Simulation summary

crystal  symmetry  system  theory  result
BaMg6Al2  P4/mmm  -  PET-MAD-S 1.6 (machine-learned potential)  compression modulus 37 GPa
Hf1 N4 Nb1 Ti2  P3m1  -  GGA-PBEsol  formation enthalpy -1.7 eV atom⁻¹
Cu1 Ni4 Sc1  F$\bar{4}$3m  at 4 GPa  r²SCAN  average DOS within approximately ±0.2 eV of the Fermi level 0.981 states/eV per atom
Ca1 Se2 Sn1  R$\bar{3}$m  -  GGA-PBEsol  compression modulus 53 GPa
Cd1 Mg1 S2 Se2 Zn2  C2  -1.5% biaxial strain in the (001) plane  HSE  first-shell Se bond distance (max.) 2.615 Å; out-of-plane strain normal to (001) 1.632 %
Mo1 Ni1 Pt1 V1  Pmmm  -  TM  average DOS within approximately ±0.2 eV of the Fermi level 0.910 states/eV per atom; Fermi velocity averaged over the Fermi surface 3.132 10⁵ m/s
Cl4 O1 W1  I4  +1% biaxial strain in the (001) plane  HSEsol  calculated minimum direct energy gap 2.972 eV
Mg5S4Te  I-4  -  HSE06+BSE  refractive index at 589 nm including excitonic effects 2.341
Ag1 Mn2 Te4 Tl1  I$\bar{4}$2m  -  HISS  compression modulus 40 GPa
Na1 Pt2 S3  R$\bar{3}$m  -  evGW0@r2SCAN  calculated band gap 1.9 eV
Pb3 Se4 Sn2 Te1  R3m  +2.25% shear strain between [0001] and [1-100]  HSE  calculated minimum direct energy gap 0.467 eV
Au1 Ni1 Pd1 Sn1  P3m1  -  GGA-PBEsol  average DOS within approximately ±0.2 eV of the Fermi level 0.492 states/eV per atom; Fermi velocity averaged over the Fermi surface 4.703 10⁵ m/s; Hill-averaged shear modulus G$_H$ 13.63 GPa; polycrystalline Young's modulus (Hill) 39.46 GPa; elastic stiffness constant C$_{11}$ 133.8 GPa; elastic stiffness constant C$_{12}$ 127.3 GPa
MoN2  P-6m2  -3% biaxial strain in the (0001) plane  r²SCAN  elastic strain energy 38.54 meV per atom; half-trace of the in-plane stress tensor (compression negative) -22.32 GPa
I3 Li2 Tl1  P$\bar{4}$m2  at 3 GPa  r²SCAN  lowest optical-branch frequency at the BZ center (negative for an imaginary mode) 25.85 cm-1; direction-averaged optical dielectric constant 4.335; n$_∞$ (orientational average) 2.082; birefringence Δn (n$_e$ − n$_o$) -0.080
Al1 Rh1 Ru1 Ti1  F$\bar{4}$3m  -  HSE  calculated minimum direct energy gap 0.558 eV
Y2Cl2I3Br  P1  on the lattice of Sc2Cl2I3Br  PBE0-1/3  calculated minimum direct energy gap 4.899 eV